Q: What does r2SCAN give for a Ga atom (bonded to 4 O at 1.83 to 1.88 Å) in low-density amorphous InGaZnO₄ (5.24 g/cm³) (quenched, defect-free, sample ID 8) (remark: such values missed their lab check; a learned potential made the glass)?
A: The C_Q (e²qQ/h) of ⁷¹Ga is 12.7 MHz and the EFG asymmetry parameter η is 0.28.